amorphous phase of In-Ga-Zn-O with 1:3:6 cation stoichiometry, O atom (neighbours Zn at 1.90 Å (which has 4 O), Zn at 1.97 Å (4 O), Zn at 2.00 Å (4 O), Zn at 2.09 Å (5 O); 3.06 Å from the defect) at an O vacancy with one H 4.0 Å away (charge -1; as H on metal; the missing O was bonded to 2 Ga and 2 Zn; the metals nearest to the vacant site are Ga at 1.3 Å, Zn at 1.8 Å, Zn at 2.0 Å, Zn at 3.1 Å and Ga at 3.6 Å) by r²SCAN (remark: such values missed their lab check; a learned potential made the glass; metals trap two of the electrons, and in HSE06 such forms are almost never as stable as charge +1; includes a lasting rearrangement of the glass) -> ¹⁷O quadrupolar coupling constant C_Q 2.07 MHz, quadrupolar asymmetry parameter η_Q 0.15
amorphous phase of In-Ga-Zn-O with 2:1:2 cation stoichiometry, O atom (bonded to 3 In and 1 Zn; 3.64 Å from the defect) at an O vacancy holding two H (charge +2; as one H on metal and a hydroxyl; the missing O was bonded to 2 In and 1 Zn; nearest metals In at 1.8 Å, Zn at 2.5 Å, Zn at 2.7 Å, In at 2.8 Å and Zn at 3.2 Å) by HSE06 on r2SCAN geometries (remark: such values missed their lab check; a learned potential made the glass; the structure isn't a minimum in HSE06; includes a lasting rearrangement of the glass) -> ¹⁷O quadrupolar coupling constant C_Q 1.36 MHz
amorphous phase of In-Ga-Zn-O with 3:1:1 cation stoichiometry, O atom (bonded to 1 Ga and 2 Zn at 1.81 to 1.94 Å), pristine, quenched model 5 by HSE06 on r2SCAN geometries (remark: such values missed their lab check; a learned potential made the glass) -> ¹⁷O quadrupolar coupling constant C_Q 4.98 MHz
amorphous In-Ga oxide (In:Ga = 1:1), O atom (bonded to 3 In; 3.36 Å from the defect) at interstitial H (charge +1; as a hydroxyl; nearest metals Ga at 2.4 Å, Ga at 2.7 Å, In at 2.8 Å, In at 2.8 Å and In at 2.8 Å) by HSE06 on r2SCAN geometries (remark: such values missed their lab check; a learned potential made the glass) -> ¹⁷O quadrupolar coupling constant C_Q 5.40 MHz
amorphous phase of In-Ga-Zn-O with 1:1:2 cation stoichiometry, O atom (bonded to 1 In, 1 Ga and 1 Zn; 3.55 Å from the defect) at an O vacancy holding one H (charge +1; as H on metal; the missing O was bonded to 1 In, 1 Ga and 2 Zn; nearest metals Ga at 1.8 Å, Zn at 2.2 Å, In at 2.5 Å, Zn at 2.9 Å and Ga at 3.2 Å) by r²SCAN (remark: such values missed their lab check; a learned potential made the glass) -> ¹⁷O quadrupolar coupling constant C_Q 4.76 MHz, quadrupolar asymmetry parameter η_Q 0.50
amorphous GaZnO_x (Ga/Zn = 1/1), O atom (bonded to 2 Ga and 1 Zn; 3.38 Å from the defect) at an O vacancy (charge +2; the missing O was bonded to 1 Ga and 2 Zn; nearest metals Zn at 2.5 Å, Zn at 2.5 Å, Ga at 2.8 Å, Ga at 3.1 Å and Ga at 3.4 Å) by HSE06 on r2SCAN geometries (remark: such values missed their lab check; a learned potential made the glass; includes a lasting rearrangement of the glass) -> ¹⁷O quadrupolar coupling constant C_Q 4.80 MHz
amorphous In-Ga oxide (In:Ga = 1:2), O atom (bonded to 2 In and 1 Ga; 3.10 Å from the defect) (the lower in coupling of 2 such) at an O vacancy holding one H (charge -1; as H on metal; the missing O was bonded to 1 In and 2 Ga; nearest metals Ga at 1.8 Å, In at 2.1 Å, Ga at 2.4 Å, In at 3.0 Å and Ga at 3.6 Å) by HSE06 on r2SCAN geometries (remark: such values missed their lab check; a learned potential made the glass; it may ionize in a larger cell; metals trap two of the electrons, and in HSE06 such forms are almost never as stable as charge +1) -> ¹⁷O quadrupolar coupling constant C_Q 5.38 MHz
amorphous In-Zn oxide (In:Zn = 1:3), O atom (bonded to 1 In and 3 Zn; 2.83 Å from the defect) at interstitial H (charge -1; as H on metal; nearest metals Zn at 1.7 Å, Zn at 1.8 Å, Zn at 2.4 Å, Zn at 3.0 Å and Zn at 3.3 Å) by HSE06 on r2SCAN geometries (remark: such values missed their lab check; a learned potential made the glass; it may ionize in a larger cell; usually not the lowest form at this charge) -> ¹⁷O quadrupolar coupling constant C_Q -1.75 MHz
amorphous GaZnO_x (Ga/Zn = 5/1), O atom (bonded to 2 Ga; to 2 Ga and 1 Zn without the defect; 1.61 Å from the defect) at interstitial H (charge -1; as a hydroxyl; nearest metals Ga at 2.3 Å, Ga at 2.4 Å, Ga at 2.6 Å, Zn at 2.7 Å and Ga at 3.1 Å) by r²SCAN (remark: such values missed their lab check; a learned potential made the glass; metals trap two of the electrons) -> ¹⁷O quadrupolar coupling constant C_Q -5.77 MHz, quadrupolar asymmetry parameter η_Q 0.82
amorphous InZnO_x (In/Zn = 2/1), O atom (bonded to 2 In and 2 Zn at 1.97 to 2.11 Å), pristine, quenched model 7 by HSE06 on r2SCAN geometries (remark: such values missed their lab check; a learned potential made the glass; the sign means little, as η is near 1) -> ¹⁷O quadrupolar coupling constant C_Q -1.75 MHz
amorphous phase of In-Ga-Zn-O with 3:2:1 cation stoichiometry, O atom (bonded to 4 In; 2.82 Å from the defect) at an O vacancy with two H 2.1 and 4.1 Å away (charge +2; as one H on metal and a hydroxyl; the missing O was bonded to 1 In and 2 Ga; the metals nearest to the vacant site are Ga at 2.4 Å, In at 2.5 Å, Ga at 2.6 Å, In at 3.2 Å and In at 3.3 Å) by LAK on r2SCAN geometries (remark: such values missed their lab check; a learned potential made the glass) -> ¹⁷O quadrupolar coupling constant C_Q 2.93 MHz
amorphous InGaZnO4 with a low mass density of 5.24 g cm⁻³, O atom (bonded to 1 In and 2 Ga; 2.70 Å from the defect) at an O vacancy (charge +2; the missing O was bonded to 1 In, 1 Ga and 1 Zn; nearest metals Zn at 1.8 Å, In at 2.3 Å, Ga at 2.5 Å, Ga at 3.5 Å and In at 4.0 Å) by LAK on r2SCAN geometries (remark: such values missed their lab check; a learned potential made the glass; includes a lasting rearrangement of the glass) -> ¹⁷O quadrupolar coupling constant C_Q 4.24 MHz
amorphous In-Ga oxide (In:Ga = 2:1), O atom (bonded to 3 In and 1 Ga at 1.98 to 2.14 Å), defect-free, quenched sample 8 by r²SCAN (remark: such values missed their lab check; a learned potential made the glass) -> ¹⁷O quadrupolar coupling constant C_Q 1.77 MHz, quadrupolar asymmetry parameter η_Q 0.55
amorphous phase of In-Ga-Zn-O with 2:1:3 cation stoichiometry, O atom (bonded to 4 Zn; 3.45 Å from the defect) at an O vacancy (charge +2; the missing O was bonded to 2 In and 2 Zn; nearest metals In at 2.3 Å, In at 2.6 Å, Zn at 2.7 Å, Zn at 3.0 Å and Zn at 3.1 Å) by HSE06 on r2SCAN geometries (remark: such values missed their lab check; a learned potential made the glass) -> ¹⁷O quadrupolar coupling constant C_Q 2.32 MHz
amorphous InZnO_x (In/Zn = 1/2), O atom (bonded to 1 In and 3 Zn at 1.92 to 2.28 Å), pristine, quenched model 5 by HSE06 on r2SCAN geometries (remark: such values missed their lab check; a learned potential made the glass) -> ¹⁷O quadrupolar coupling constant C_Q 4.40 MHz
amorphous phase of In-Ga-Zn-O with 10:1:1 cation stoichiometry, O atom (bonded to 4 In at 2.09 to 2.27 Å), pristine, quenched model 7 by HSE06 on r2SCAN geometries (remark: such values missed their lab check; a learned potential made the glass) -> ¹⁷O quadrupolar coupling constant C_Q 2.80 MHz